Calculated properties

compound & space group & theory & lattice parameter a [Å] & cell parameter along the c axis [Å] \\
\hline
SnLi$_2$F$_6$ & P4$_2$/mnm, #136 & r2SCAN & 4.682 & 9.102 \\